Calculated properties

compound & space group & case & functional & remark & result \\
\hline
tetragonal LaNb2Ru3 & No. 123 & (100) plane strained biaxially by +1.6% & DFT (PBEsol) & without LO-TO splitting & highest Γ-point phonon frequency 252 cm-1 \\
NbCo2B2 & I4/mmm & - & PET-OMat-S (machine-learned potential) & - & modulus of rigidity (Hill average) 155.1 GPa; polycrystalline Young's modulus (Hill) 390.4 GPa; C11 404.5 GPa; C12 187.5 GPa; C13 198.0 GPa; C33 457.1 GPa \\
cubic CaPdTe & No. 216 & - & r2SCAN0 & - & volume per atom 24.3 Å^3/atom \\
monoclinic strontium metavanadate & No. 12 & (010) plane strained biaxially by +0.8% & r2SCAN0 & - & computed band-gap energy 5.08 eV \\
rhombohedral CaCdSe2 & No. 166 & cell parameters taken from CaMgSe2 & hybrid DFT (HSE06) & - & computed band-gap energy 2.80 eV \\
Ti2SiGe3 & P3m1 & on the lattice of Sn2SiGe3 & DFT (PBEsol) & - & lowest Γ-point phonon frequency excluding acoustic modes (imaginary reported as negative) 14.05 cm-1 \\
tetragonal PtLiZn & No. 107 & - & PET-OMat-S (machine-learned potential) & doubtful: the cell is unstable against strain in DFT & C11 22.00 GPa; C12 136.8 GPa; C13 84.94 GPa; C33 139.2 GPa; C44 56.46 GPa \\
tetragonal B2NP & No. 122 & - & vdW-DF-cx & - & computed band-gap energy 2.35 eV \\
Na2SiSeO6 & R3 & +0.75% biaxial strain in the (11-20) plane & G0W0+BSE & - & ground-state direct-exciton binding energy 1.564 eV; E_X (lowest bright state) 5.223 eV; n at 589 nm including e–h interaction 1.801 \\
trigonal KPtO6I & No. 149 & - & DFT (LDA) & - & bulk modulus K 64 GPa \\
tetragonal SrAg2S2 & No. 139 & - & DFT (LDA) & - & volume per atom 19.7 Å^3/atom \\
orthorhombic PbGe2S2Se & No. 36 & - & rSCAN & - & computed smallest direct gap 1.519 eV \\
monoclinic NaIn2GaBr4 & No. 10 & - & MACE-MPA-0 (machine-learned potential) & without LO-TO splitting & highest Γ-point phonon frequency 119 cm-1 \\
trigonal TiSnTe4 & No. 156 & - & r2SCAN+D3(BJ) & - & formation energy per atom -0.45 eV per atom \\
SrMgCd2Zn2 & P-3m1 & - & AM05 & - & computed band-gap energy 0.00 eV \\
In4BP5 & R3m & - & GFN1-xTB (tight binding) & - & volume per atom 23.9 Å^3/atom \\